- bare Cu(111), surface Cu atom (bonded to 9 Cu, and to C of the adsorbate; 0.4 Å above the adsorbate-free surface's top heavy atom) beside intact adsorbed 1,3-dimethylimidazol-2-ylidene, coverage 1.14 per nm²: r2SCAN+rVV10 smallest bonded Cu–Cu distance 2.56 Å, Cu-Cu bond length (max) 2.76 Å, r(Cu_surf–C_ads) 1.98 Å